First-principles data

When LaNiPtGa2 in P4/nmm is calculated with r²SCAN, the size of the Ni NMR quadrupolar coupling C_Q is 14.8 MHz and the max. NQR freq. (Ni) is 7.41 MHz. When CaZnGe₂O₆ in #15 is calculated with r²SCAN, the size of the Zn NMR quadrupolar coupling C_Q is 26.7 MHz, the max. NQR freq. (Zn) is 8.00 MHz, the main component V_zz of the EFG tensor at Ge is -6.19 ×10²¹ V/m², the germanium electric field gradient (EFG) asymmetry parameter is 0.26, the size of the Ge NMR quadrupolar coupling C_Q is 29.4 MHz and the max. NQR freq. (Ge) is 4.86 MHz.